[r2SCAN+rVV10] clean Ru(0001), bis(ethylcyclopentadienyl)ruthenium adsorbed on a full inhibitor layer of butylphosphonic acid (bound by BuPO3H2 → PC4H10O3* + ½ H2; 5.7 per nm²), 1.57 nm² cell (remark: the reference layer relaxed to a lower form): minimum molecule–inhibitor H–H distance = 2.27 angstrom, vertical distance of the precursor's Ru above the undisturbed layer's highest heavy atom = 2.6 angstrom, net molecular charge in the adsorbed state (Bader partitioning) = 0.01 e